Calculated properties

barium ruthenium phosphide Ba3RuP3 in P1, #1; r²SCAN; net magnetic moment μ: 0.00 μB per atom
intermetallic SrNi5 in Pnma, #62; r²SCAN; formation enthalpy: 0.03 eV atom⁻¹
Cu2Mn6MgBa3As6Te2 in Imm2, #44; r²SCAN; formation enthalpy: -0.85 eV atom⁻¹
V6Fe12Ga5Ge in Cmmm, double counting: fixed, bands: pbesol, kelvin: 600; PBEsol+DMFT at 600 K with a fixed double counting, paramagnetic; charge gap of the paramagnetic DMFT solution: 0.0 eV; mass enhancement m*/m from DFT+DMFT: 1.62; Sommerfeld constant per formula unit calculated within DMFT: 65.1 mJ/(mol K²); largest long-time local moment (z component, paramagnetic DMFT): 0.31 Bohr magnetons; maximum instantaneous local moment along a single axis (DMFT): 1.77 Bohr magnetons